{"formula": "AgMnO2", "sg": "C2/m, no. 12", "case": "T = 600 K", "xc": "r²SCAN+U", "lattice heat conductivity [W/(m K)]": 10, "monoisotopic lattice thermal conductivity [W/(m K)]": 10, "phonon thermal conductivity κph in grains of size 100 nm [W/(m K)]": 7.2, "lattice thermal diffusivity [mm²/s]": 3.3, "heat capacity at constant volume (Cv) [MJ/(m³ K)]": 3.09, "heat-capacity-weighted relative anharmonic linewidth (% of phonon frequency)": 4.5}
{"formula": "Rb4MgF6", "sg": "R-3c, no. 167", "xc": "r2SCAN", "average frequency weighted by the Rb partial VDOS [cm⁻¹]": 88, "average frequency weighted by the Mg partial VDOS [cm⁻¹]": 335, "average frequency weighted by the F partial VDOS [cm⁻¹]": 231}